alpha-CaH2 | DFT-PBEsol | total energy with respect to the rutile-type structure -158.2 meV atom⁻¹